Simulation summary

Formula & Space group & Theory & Atomic volume [Å^3/atom] \\
\hline
KMnFeO$_{4}$ (potassium manganese iron oxide) & P2$_{1}$/m & r²SCAN+U & 13.5 \\
Ti$_{3}$S$_{4}$ (titanium sulfide) & P6$_{3}$/m & r2SCAN meta-GGA & 18.9 \\
MgV$_{3}$O$_{7}$ (magnesium vanadium oxide) & Pmmn & r²SCAN+U & 12.0 \\
sulvanite-type Cu$_{3}$NbTe$_{4}$ & - & r²SCANh & 26.6 \\
Cs$_{6}$HgTl$_{6}$Ge$_{6}$ (cesium mercury thallium germanide) & R$\bar{3}$ & GGA-PBEsol & 38.1 \\
HgGa2SiAs4 & I-42m & r²SCAN+rVV10 & 23.1 \\
ordered BeTe$_{0.8}$S$_{0.2}$ & I$\bar{4}$ & r2SCAN meta-GGA & 20.8 \\
Sc$_{2}$Si$_{3}$ (scandium silicide) & Fdd2 & r2SCAN meta-GGA & 16.5 \\